Simulation summary

r²SCAN run on amorphous InGaZnO4 (cooled at 270 K/ps), O atom (bonded to 2 Ga and 2 Zn; 3.20 Å from the defect) at an O vacancy holding two H (charge 0; as two H on metals; the missing O was bonded to 1 In, 1 Ga and 2 Zn; nearest metals Ga at 1.8 Å, Zn at 2.0 Å, In at 2.2 Å, Zn at 2.3 Å and In at 3.6 Å) (remark: such values missed their lab check; a learned potential made the glass) finished: quadrupole coupling C_Q of ¹⁷O = 4.65 MHz, field-gradient asymmetry η = 0.84
r2SCAN with semicore states run on amorphous In-Ga-Zn oxide (In:Ga:Zn = 2:1:1), O atom (bonded to 4 In at 2.04 to 2.35 Å), defect-free, quenched sample 6 (remark: such values missed their lab check; a learned potential made the glass) finished: quadrupole coupling C_Q of ¹⁷O = -2.36 MHz
LAK on r2SCAN geometries run on amorphous 1:1:2 indium-gallium-zinc oxide, O atom (bonded to 3 In and 1 Zn; to 2 In and 2 Zn without the defect; 2.75 Å from the defect) at interstitial H (charge -1; as H on metal; nearest metals In at 1.8 Å, In at 2.0 Å, In at 2.9 Å, Zn at 3.0 Å and Zn at 3.0 Å) (remark: such values missed their lab check; a learned potential made the glass; usually not the lowest form at this charge; includes a lasting rearrangement of the glass) finished: quadrupole coupling C_Q of ¹⁷O = -2.79 MHz
r²SCAN run on amorphous 5:1:3 indium-gallium-zinc oxide, O atom (bonded to 2 In and 1 Zn; 2.33 Å from the defect) at an O vacancy (charge 0; the missing O was bonded to 2 In, 1 Ga and 1 Zn; nearest metals In at 1.6 Å, In at 2.0 Å, Zn at 2.5 Å, Ga at 2.8 Å and Zn at 3.6 Å) (remark: such values missed their lab check; a learned potential made the glass; the sign means little, as η is near 1) finished: quadrupole coupling C_Q of ¹⁷O = 3.08 MHz, field-gradient asymmetry η = 0.90
HSE06 on r2SCAN geometries run on amorphous ternary oxide containing gallium and zinc in a mole ratio of 5 to 1, O atom (bonded to 3 Ga; 3.57 Å from the defect) at an O vacancy holding one H (charge -1; as H on metal; the missing O was bonded to 2 Ga and 1 Zn; nearest metals Ga at 1.2 Å, Ga at 1.8 Å, Zn at 2.5 Å, Ga at 3.3 Å and Ga at 3.3 Å) (remark: such values missed their lab check; a learned potential made the glass; metals trap two of the electrons, and in HSE06 such forms are almost never as stable as charge +1) finished: quadrupole coupling C_Q of ¹⁷O = 5.43 MHz
LAK on r2SCAN geometries run on amorphous In-Ga oxide (In:Ga = 3:1), O atom (bonded to 2 In and 1 Ga; 2.69 Å from the defect) at an O vacancy holding one H (charge -1; as H on metal; the missing O was bonded to 3 In and 1 Ga; nearest metals Ga at 1.6 Å, In at 2.3 Å, In at 2.6 Å, In at 3.0 Å and In at 3.6 Å) (remark: such values missed their lab check; a learned potential made the glass; it may ionize in a larger cell; metals trap two of the electrons, and in HSE06 such forms are almost never as stable as charge +1) finished: quadrupole coupling C_Q of ¹⁷O = 4.92 MHz
LAK on r2SCAN geometries run on amorphous In-Ga-Zn oxide (In:Ga:Zn = 1:4:1), O atom (bonded to 2 Ga and 1 Zn at 1.86 to 1.96 Å), defect-free, quenched sample 1 (remark: such values missed their lab check; a learned potential made the glass) finished: quadrupole coupling C_Q of ¹⁷O = 5.75 MHz
r²SCAN run on amorphous In-Zn oxide (In:Zn = 2:1), O atom (bonded to 3 In at 2.12 to 2.23 Å), defect-free, quenched sample 1 (remark: such values missed their lab check; a learned potential made the glass) finished: quadrupole coupling C_Q of ¹⁷O = 3.94 MHz, field-gradient asymmetry η = 0.49